First-principles data

Formula	Theory	Remark	Thermodynamic threshold energy at 0 K [eV]
gas-phase dissociative ionization e⁻ + SbCl2(NMe2) → SbCl2⁺ + NMe2 + 2 e⁻	B2GP-PLYP-D3(BJ)//ωB97X-D3(BJ)	not checked against measurements	10.72